Computed values

Formula & Space group & System & Method & Calculated lowest direct band-gap energy E$_{dir}$ [eV] \\
\hline
orthorhombic CH$_{3}$SiNO & Pnma & pressurized to 2 GPa & GW (G₀W₀@HSE06) & 9.087 \\
triclinic C$_{10}$H$_{7}$Br$_{2}$NO$_{3}$S & P$\bar{1}$ & - & r2SCAN+D3(BJ) & 2.932 \\